* amorphous InGaZnO4 of low density (5.24 g/cm³), O atom (bonded to 1 In and 2 Zn; to 2 In and 2 Zn without the defect; 1.74 Å from the defect) at an O vacancy holding two H (charge +2; as one H on metal and a hydroxyl; the missing O was bonded to 2 In and 2 Zn; nearest metals Zn at 1.9 Å, Zn at 2.0 Å, In at 2.3 Å, In at 2.7 Å and Ga at 3.5 Å): r2SCAN (remark: such values missed their lab check; a learned potential made the glass; the sign means little, as η is near 1) NQCC C_Q for ¹⁷O -4.00 MHz, quadrupolar asymmetry 1